Computed values

amorphous SiO2 surface with 4.1 OH nm⁻², etch step (*O)3Si(OH) + HF(g) → (*O)2SiF(OH) + *OH (HF breaking the Si-O back bond, with a neighbouring group of the surface as the proton's relay), Si site with initial Si–O bond lengths of 1.60, 1.63, 1.64 and 1.64 Å, cell area 1.45 nm²
functional: ωB97M-V//r2SCAN+rVV10 with a CCSD(T) cluster correction
remark: r2SCAN+rVV10 missed its lab check on barriers; a higher saddle may lie on the way; a lower path may exist; one patch of a glass that a learned potential made; one site of one small amorphous model; the saddle covers only a later part of the step; the surface is metastable, as it has a lower form
activation barrier relative to the adsorbed state: 2.55 eV
transition-state energy relative to the separated reactants: 1.98 eV

otherwise clean Si(001)-2×1, strained by +1.5% in its plane, reaction SiH3* → SiH2* + H* (decomposition of an adsorbed fragment; the group's H moves to a surface Si atom that is three or more bonds from its site, and its Si atom bonds to a surface Si atom that is two bonds from its site) at the two atoms of one dimer (Si-SiH3 and Si-H), 2.44 nm² cell
functional: r2SCAN+rVV10
remark: this method missed its lab check on barriers; a bare dimer is flat rather than buckled in some state; a lower path may exist; a spin crossing wasn't calculated; on this stretched face a flat dimer may be lower
activation energy: 0.88 eV
ΔE‡_rev: 1.61 eV

a-Al2O3 with a surface OH coverage of 7.2 per nm², reaction C6H13S* + H* → HexSH at a full inhibitor layer of hexanethiol (bound by HexSH + OH* → C6H13S* + H2O; 4.5 per nm²), 1.11 nm² surface unit cell
functional: HSE06-D3(BJ)//r2SCAN+rVV10
remark: r2SCAN+rVV10 missed its lab check on layers' densities and losses; one patch of a glass that a learned potential made; the slab has a lower form
activation barrier: 1.05 eV
ΔE_r (products adsorbed on the surface): 0.28 eV
reaction energy ΔE, products fully separated: 1.71 eV
desorption energy of the gaseous by-product: 1.43 eV

(10-10) surface of fluorinated wurtzite-type ZnO, 11.9 F atoms/nm², ligand transfer F* + B(CH3)3 → CH3* + BF(CH3)2, which hands CH3 to a top Zn atom (originally bonded to 4 F and 1 O), surface unit cell of 1.34 nm²
functional: r2SCAN+rVV10
remark: this method missed its lab check on barriers; the surface is metastable, as it has a lower form
activation barrier relative to the adsorbed state: 0.61 eV
transition-state energy relative to the separated reactants: 0.11 eV
E_a,rev (from the adsorbed products): 0.74 eV
effective barrier including desorption, defined as the largest rise from any state to a later state: 0.62 eV

bare TiN(100), reaction [C4H9S]* + Ru(dmbd)(CO)3 → [C4H9S]Ru(dmbd)(CO)2* + CO (Ru(dmbd)(CO)3 = tricarbonyl(2,3-dimethylbutadiene)ruthenium) at a full inhibitor layer of butanethiol (bound by BuSH → C4H9S* + ½ H2; 5.6 per nm²), less one molecule per cell,, 1.78 nm² cell
functional: rev-vdW-DF2//r2SCAN+rVV10
remark: not checked against measurements; from a constrained structure, not a true saddle; its electronic state is in doubt; the reference layer relaxed to a lower form
activation energy from the adsorbed state: 3.01 eV

otherwise H-passivated Ge(001)-(2×1) surface with the first atom dimerized with a single As atom, reaction Cl* + H* → HCl(g) (recombinative desorption) at neighbouring atoms of two dimers in one row (Ge-Cl and Ge-H), bare As (no H), cell area 2.56 nm²
functional: RPBE//r2SCAN+rVV10
remark: r2SCAN+rVV10 missed its lab check on barriers; no saddle was found
activation energy: 1.57 eV

bare AlAs(110) surface, reaction Ga (adatom) + Al (top layer) → Ga (top layer) + Al (adatom) (an adatom's exchange into the top layer), surface cell area 1.36 nm²
functional: RPBE//r2SCAN+rVV10
remark: not checked against measurements
activation energy: 1.35 eV
ΔE‡_rev: 0.73 eV

ZrF4(100) in the β phase, ligand transfer F* + TiCl4 → Cl* + TiFCl3, which hands Cl to a top Zr atom (originally bonded to 6 F), surface unit cell of 1.54 nm²
functional: RPBE//r2SCAN+rVV10
remark: r2SCAN+rVV10 missed its lab check on barriers; a higher saddle may lie on the way; a lower path may exist; the saddle may be that of another motion
activation barrier relative to the adsorbed state: 0.28 eV
transition-state energy relative to the separated reactants: 1.04 eV
E_a,rev (from the adsorbed products): 0.03 eV
effective barrier including desorption, defined as the largest rise from any state to a later state: 1.04 eV

bare W(110), reaction AcOH → C2H3O2* + H* (by C-H scission; AcOH = acetic acid), 1.13 nm² cell
functional: RPBE//r2SCAN+rVV10
remark: r2SCAN+rVV10 missed its lab check on barriers; the adsorbed molecule has a nearly broken bond
activation energy from the adsorbed state: 0.98 eV

Si0.5Ge0.5(100) surface with OH on the Si atom and H on the Ge atom of every dimer, on alternating sides of the dimer row, etch step (*Ge)2(*GeH)Si(OH) + HF(g) + H2O(g) → (*Ge)2(*GeH)SiF + H2O(g) + H2O(g) (HF replacing OH, with H2O as the proton's relay), central Si with r(Si–O) = 1.66 Å and r(Si–Ge) = 2.39, 2.39, 2.46 Å before reaction, scissile bond 1.66 Å, A_cell = 1.22 nm²
functional: HSE06-D3(BJ)//r2SCAN+rVV10 with a CCSD(T) cluster correction
remark: r2SCAN+rVV10 missed its lab check on barriers; one random arrangement of the alloy; the saddle covers only part of the step
activation barrier relative to the adsorbed reactants: 0.72 eV
transition-state energy relative to the separated reactants: -0.37 eV
reverse barrier height measured from the adsorbed product state: 0.72 eV
overall reaction barrier, taken as the greatest climb from any state to a later one on the energy profile including desorption: 0.75 eV

native oxide of Co metal (wurtzite CoO(0001) model, 5.7 bridging OH groups per nm²), reaction [C2H3O2]* + MoCl5 → Cl* + [C2H3O2]MoCl4* at a full inhibitor layer of acetic acid (bound by AcOH + OH* → C2H3O2* + H2O; 5.7 per nm²), 1.40 nm² surface unit cell
functional: optB88-vdW//r2SCAN+rVV10
remark: not checked against measurements; from a constrained structure, not a true saddle; its electronic state is in doubt; the adsorbed precursor is ionized, so this holds only at about one per cell; this method nearly closes the oxide's gap
activation energy from the adsorbed state: 0.96 eV

hydroxylated m-HfO2(-111), OH_t = 2.3 nm⁻² and OH_br = 2.3 nm⁻² (t = terminal, br = bridging), reaction O-H* + (O)2Hf(NEtMe)2* → (O)3Hf(NEtMe)* + HNEtMe (later ligand exchange; following O-H* + Hf(NEtMe)4 → O-Hf(NEtMe)3* + HNEtMe and then O-H* + O-Hf(NEtMe)3* → (O)2Hf(NEtMe)2* + HNEtMe; the grafted Hf is bonded to three O of the surface), surface cell area 1.31 nm²
functional: rev-vdW-DF2//r2SCAN+rVV10
remark: r2SCAN+rVV10 missed its lab check on barriers; a lower path may exist
activation energy: 1.09 eV
activation energy of the reverse reaction starting from the adsorbed products: 0.46 eV
energetic span of the reaction path, desorption included (largest rise from any state to a later one): 2.25 eV

β-Si3N4(0001) with a mixed termination of 6.0 NH2 nm⁻² and 6.0 NH nm⁻², etch step (*N)2(*NH)HfF + H2O(g) → (*N)2HfF(OH)···*NH2 (H2O adding across the Hf-N back bond (to *NH); Hf in place of the reacting Si atom; the site also has a dative bond to *NH), 1.50 nm² supercell
functional: RPBE//r2SCAN+rVV10
remark: r2SCAN+rVV10 missed its lab check on barriers
activation barrier relative to the adsorbed reactants: 0.50 eV
transition-state energy relative to the separated reactants: 0.49 eV
backward activation energy E_a,b: 0.82 eV

pristine rutile SnO2(110), etch step HCl(g) → Cl (on 1 Sn) + H (on 1 O) (HCl splitting its H-Cl bond, starting over Sn and O), 1.29 nm² supercell
functional: r2SCAN+rVV10
remark: not checked against measurements; no saddle was found; sensitive to the slab's thickness
energy barrier measured from the path's initial state: 0.00 eV

H-precovered GaN(000-1), reaction site excepted, reaction CH3* + H* → CH4(g) (recombinative desorption) at two neighbouring top atoms (N-CH3 and N-H), H-covered to 0.75 monolayer, 1.05 nm² periodic surface cell
functional: RPBE//r2SCAN+rVV10
remark: r2SCAN+rVV10 missed its lab check on barriers; a higher saddle may lie on the way; a spin crossing wasn't calculated; the saddle covers only part of the step
activation energy: 3.71 eV

stepped (000-1) surface of 4H-SiC (bilayer step height), all other surface sites capped by H, reaction SiHCl3(g) → SiHCl2* + Cl* (dissociative adsorption) at two neighbouring atoms of a step's edge (bare Si and bare Si), surface cell area 2.62 nm²
functional: r2SCAN+rVV10
remark: this method missed its lab check on barriers; a lower path may exist; a spin crossing wasn't calculated; its electronic state is in doubt
activation barrier relative to the adsorbed state: 0.32 eV
ΔE‡_rev: 3.04 eV
maximum uphill energy along the reaction pathway, from any state to any later one: 0.32 eV

hydroxylated anatase TiO2(001), with 4.7 terminal OH per nm², reaction O-H* + Ti(OiPr)4 → O-Ti(OiPr)3* + iPrOH (first ligand exchange), 1.28 nm² cell
functional: ωB97M-V//r2SCAN+rVV10
remark: r2SCAN+rVV10 missed its lab check on barriers; a barrierless path may exist; a lower path may exist
activation barrier relative to the adsorbed state: 0.19 eV
transition-state energy relative to the separated reactants: -1.35 eV
activation energy of the reverse reaction starting from the adsorbed products: 0.12 eV
energetic span of the reaction path, desorption included (largest rise from any state to a later one): 0.97 eV

germanium (100) surface in the 2×1 reconstruction with one hydrogen atom at each end of every dimer, etch step (*Ge)GeF3 + HF(g) + H2O(g) → *GeH + GeF4(g) + H2O(g) (HF breaking the last Ge-Ge back bond, with H2O as the proton's relay; once the site has reacted with 2 HF), 1.28 nm² supercell
functional: HSE06-D3(BJ)//r2SCAN+rVV10 with a ωB97M-V cluster correction
remark: r2SCAN+rVV10 missed its lab check on barriers
activation barrier relative to the adsorbed reactants: 2.56 eV
transition-state energy relative to the separated reactants: 1.66 eV